Computed values

Formula; Symmetry; System; Method; Calculated energy band gap [eV]
Sr2Mg6Zn3; P-62m; (10-10) surface, 22.1 Å film; hybrid DFT (HSE06); 0.00